DFT results

compound, system, method, remark, result
junction of two fcc Rh(001) electrodes with 6.9 F atoms per nm² between them, "lower layer first, close-packed rows parallel", r2SCAN + Landauer transport, this method missed its lab check on sharp joins of pure metals; an idealized interface; it has moments that may be an artifact, RA 0.378 fΩ m²; average probability of electron reflection 47.2 %; Landauer conductance per unit area 1.250 ×10¹⁵ S/m²
(33-65) twin boundary of TaN with the WC structure, -, r2SCAN + Landauer transport, "this method missed its lab check on pure metals' clean boundaries; a lower structure may exist; sensitive to the cell, as the crystal has few channels", RA 75.2 fΩ m²; average probability of electron reflection 69.8 %; Landauer conductance per unit area 0.009284 ×10¹⁵ S/m²
Σ3 (55-1)/(117)[1-10] asymmetric tilt interface of CsCl-structured IrAl, -, r2SCAN + Landauer transport, this method missed its lab check on pure metals' clean boundaries; a lower structure may exist; may not be converged, RA 9.31 fΩ m²; ⟨R⟩ for electrons impinging from the (55-1) grain 74.0 %; ⟨R⟩ for electrons impinging from the (117) grain 75.1 %; Landauer conductance per unit area 0.08010 ×10¹⁵ S/m²